First-principles data

Within r²SCAN, tetragonal Ca2Cu7Al (P-4m2, tetragonal) is found to have a ħω_p of 5.58 eV, an rms band velocity at the Fermi level of 6.95 ×10⁵ m/s, a λ × ρ0 of 11.7 ×10⁻¹⁶ Ω m², a minimum plasma energy ħω_p of 5.06 eV, a largest principal plasma frequency of 5.83 eV and a product of resistivity and electron mean free path along the most favourable axis of 10.7 ×10⁻¹⁶ Ω m².
ScMnRu2 (P4/mmm) was studied in r²SCAN, where its ħω_p equals 5.92 eV, its rms band velocity at the Fermi level equals 5.38 ×10⁵ m/s, its λ × ρ0 equals 8.14 ×10⁻¹⁶ Ω m², its minimum plasma energy ħω_p equals 5.77 eV, its largest principal plasma frequency equals 6.21 eV and its product of resistivity and electron mean free path along the most favourable axis equals 7.35 ×10⁻¹⁶ Ω m².